First-principles data

## CuMg2GaS4 in I-42m
r²SCAN+rVV10 results
V/N: 20.4 Å^3/atom